Simulation summary

At the HSE06 on r2SCAN geometries level, a Zn atom (bonded to 4 O; 3.94 Å from the defect) at an O vacancy with one H 2.3 Å away (charge -1; as H on metal; the missing O was bonded to 1 In and 3 Zn; the metals nearest to the vacant site are In at 1.9 Å, Zn at 2.0 Å, Zn at 2.2 Å, Zn at 2.2 Å and In at 3.0 Å) in amorphous In-Zn oxide (In:Zn = 1:1) (remark: such values missed their lab check; a learned potential made the glass; it may ionize in a larger cell; metals trap two of the electrons, and in HSE06 such forms are almost never as stable as charge +1) shows a C_Q(⁶⁷Zn) of 11.8 MHz.
At the rev-vdW-DF2 level, the band of the O-H stretch of hydrogen-bonded OH bonded to Ga (one mode per cell) at the reacting site after the step O-H* + MoO2Cl2 → O-MoO2Cl* + HCl on GaAs(110) with OH and H coadsorbed one per site on all first-layer Ga and As atoms respectively (1.4 nm² cell) (remark: the product may have lower forms) shows a harmonic vibrational frequency of 3487 cm-1.
At the HSE06 ΔSCF on r2SCAN+rVV10 geometries level, a C atom (bonded to 3 F and C; one of 2 alike) of intact adsorbed hexafluoroacetylacetone (enol) on clean, dimerized Si$_{0.5}$Ge$_{0.5}$(100) with p(2x2) dimer buckling (coverage 0.82 per nm²) (remark: not checked against measurements; one random arrangement of the alloy; less sure, as electrons probably drifted into a level that the hole pulls down) shows a C 1s chemical shift relative to C bonded to 3 F and C in gas-phase Hhfac, mean of 2 such atoms of -2.14 eV.
At the GGA-PBEsol level, randomly distributed substitutional Cu on Hf sites in HfN (hafnium(III) nitride) (Fm$\bar{3}$m) (12.0 per 100 lattice sites, or 24% of the Hf sites) (remark: the lattice partly rebuilt itself on relaxing; not fully relaxed) shows an atomic RMSD from ideal lattice sites of 0.34 Å and a maximum principal strain relative to the perfect crystal at equal volume, in any cell, ±2 percentage points of 0.8 %.
At the r2SCAN on HSE06 geometries level, C$_{\mathrm{O}}$-Ga$_{\mathrm{Al}}$ in alpha-aluminum(III) oxide (R$\bar{3}$c) (charge 0, spin 1, about C1 symmetry, nucleus: O with 4 Al at 1.85 to 2.05 Å, 2.59 Å from the atom with the most spin) shows a nuclear quadrupole coupling constant of ¹⁷O of 2.21 MHz and an atomic spin population (Voronoi partitioning) of 0.053 electrons.
According to optB88-vdW//rev-vdW-DF2, the reaction Rh(C2H4)2(acac)* → Rh(CH3C(O)CHC(CH2)O)(C2H4)2* + H* on Rh(211) precovered with 5.6 Al per nm² (1.78 nm² cell, acac: acetylacetonate) (remark: the same calculation in rev-vdW-DF2 missed its lab check on clean surfaces' barriers; it binds differently on the clean surface) has a transition-state destabilization relative to the clean surface, both energies referenced to the gas (positive = less stable) of 0.09 eV.
According to r2SCAN+rVV10//rev-vdW-DF2, bond scission in Si$_{3}$H$_{8}$* yielding SiH$_{3}$SiHSiH$_{3}$* + H* on Si-terminated NbSi$_{2}$(10$\bar{1}$2) after adsorption of an additional 13.7 Si atoms nm⁻² (1.53 nm² cell) (remark: the same calculation in rev-vdW-DF2 missed its lab check on clean surfaces' barriers; the layer has a lower arrangement that the search missed; it binds differently on the clean surface) has a transition-state destabilization relative to the clean surface, both energies referenced to the gas (positive = less stable) of 1.46 eV.
According to vdW-DF2, OH adsorbed on Cu(100), with half a layer of Cl in fourfold hollows (c(2×2)) (coverage 0.99 per nm², intact) (remark: not checked against measurements) has an energy of adsorption, negative when adsorption is favorable of -2.33 eV.
At the r2SCAN on r2SCAN+rVV10 geometries level, an N atom (in C6H14N; bonded to 2 C, and to Al of the surface) of the adsorbed product of the step SiH3(NiPr2) → SiH3* + NiPr2* on bare AlN(10$\bar{1}$0) surface (coverage 1.08 per nm²) (remark: the product may have lower forms) shows a ground-state Bader charge of N of -1.38 e, a net Bader charge of the core-ionized nitrogen atom, core-hole charge included of -1.26 e and a Bader electrons gained by the adsorbate upon core-hole creation (overestimates the charge transfer) of 0.19.
According to r²SCAN, Si3Ge (P-4m2) with Mg on 2.08% of the Si sites (7.5×10²⁰ cm⁻³) (ordered alloy, periodic array of neutral dopants, site beside 2 Si and 2 Ge, at the undoped r2SCAN lattice, a competing form, moved to the site beside 4 Si, site symmetry -42m) (remark: not checked against measurements) has an energy relative to the preferred form with site symmetry mm2 of 0.39 eV, a mean bond distance between the magnesium atom and its first neighbours of 2.546 Å, a deviation of the magnesium position from the ideal site of 0.00 Å and a spin magnetic moment per dopant atom of 1.26 Bohr magnetons.
According to RPBE on r2SCAN geometries, Li diffusion by exchange with a vacancy in TiB$_{2}$ (titanium diboride) (P6/mmm) (on Ti's site, paired with a vacancy of Ti) (remark: the same calculation in r2SCAN missed its lab check; may not be converged with the cell's size) has an activation energy for diffusion with a frozen-in vacancy concentration of 5.14 eV.
At the r²SCAN level, GaAlAs2 (P-4m2) with S on 1.56% of the As sites (3.4×10²⁰ cm⁻³) (ordered alloy, periodic array of neutral dopants, at the undoped r2SCAN lattice, no spin-orbit coupling) (remark: not checked against measurements) shows an electron–dopant scattering potential (rms matrix element × cell volume) for states 1.11 Å⁻¹ apart and 0.00 eV from the band edge of 130 eV Å³.